The (101) surface plane of body-centered tetragonal tin (I4/mmm, #139) (thickness t = 15.4 Å) was studied in DFT-r2SCAN, where its density of states within about 0.2 eV of the Fermi level equals 0.549 states/eV per atom.
Within DFT-PBEsol, substitutional B on the C site in titanium tantalum aluminum carbide (TiTaAlC) (P-6m2, #187) (1 out of 8) is found to have a substitution energy of 0.92 eV.
Within HISS, substitutional Nb on the Ta site (8-fold site) in intermetallic Ta₃Ru₄Al (R-3m, #166) (1 out of 12) is found to have a density of states within about 0.4 eV of the Fermi level of 0.507 states/eV per atom.
Within rMGGAC, the (110) surface plane of zinc-blende beryllium oxide (thickness t = 10.8 Å) is found to have an electron affinity of 0.82 eV. Measurements on BeO (P63mc) find an electron affinity of 1.5 eV.
Within DFT-PBEsol, the (110) surface of RbAlS2 (Ama2) (13.1 Å film) is found to have a surface energy of 0.58 J/m².
Within PET-MAD-S 1.6 (machine-learned potential), the (010) surface plane of ordered Cd₀.₈Zn₀.₂Te (Cm, #8) (thickness t = 9.0 Å) is found to have a surface energy of 0.28 J/m².
Within MACE-MPA-0+D3(BJ) (machine-learned potential), substitutional Ge on the Al site (site 1 of 2) in α′-aluminum hydride (1 out of 18) is found to have a substitution energy of 2.03 eV.
The (10-10) surface of YbCuBi (P63mc) (4.0 Å film) was studied in v2-sregTM (remark: 4f levels left out), where its ionization energy equals 3.84 eV.
intermetallic Ti₁₀Mn₈FeRu (I4/mmm, #139) was studied in PET-OMat-S (machine-learned potential), where its bulk modulus equals 159 GPa.
Ca5Mg4Al (P4/mmm) was studied in PET-OMat-S (machine-learned potential), where its shear modulus (Hill average) equals 14.41 GPa, its Young's modulus (Hill average) equals 36.56 GPa, its elastic constant C11 equals 34.51 GPa, its elastic constant C12 equals 23.95 GPa, its elastic constant C13 equals 21.73 GPa and its elastic constant C33 equals 33.39 GPa.
Within MACE-MPA-0 (machine-learned potential), intermetallic Y₃Ni₂CuAl₃ (P-62m, #189) is found to have a volume of 18.6 Å³ per atom.
Within DFT-r2SCAN, SrNi4Ga2 (I4/mcm) is found to have a density of states within about 0.4 eV of the Fermi level of 0.781 states/eV per atom.